Calculated properties

formula & space group & system & functional & result \\
\hline
Ag3 As1 Li3 P1 & P3m1 & +1% uniaxial strain along [0001] & DFT-PBEsol & density of states within about 0.2 eV of the Fermi level 0.051 states/eV per atom; energy relative to the unstrained cell 0.538 meV/atom; uniaxial stress, positive in tension 1.045 GPa \\
Hf1 Se2 Sn1 Te2 & - & two-dimensional structure, +4% uniaxial strain in its plane, at right angles to a shortest lattice vector & DFT-PBEsol & density of states within about 0.2 eV of the Fermi level 0.202 states/eV per atom; energy relative to the unstrained cell 10.87 meV/atom; uniaxial stress, positive in tension 1.725 N/m \\